Computed values

At the r2SCAN+rVV10 level, the reaction O-H* + ZrCl4 → O-ZrCl3* + HCl at a full inhibitor layer of (dimethylamino)trimethylsilane (bound by SiMe3(NMe2) + H* → SiC3H9* + C2H7N; 2.5 per nm²), less one molecule per cell, on amorphous HfO₂ with 6.7×10¹⁴ OH/cm² (cell footprint 1.19 nm²) (remark: one patch of a glass that a learned potential made) shows a Bader net atomic charge of the reacting Zr at the saddle point of 2.53 e and a Bader net atomic charge of the reacting Cl at the saddle point of -0.71 e.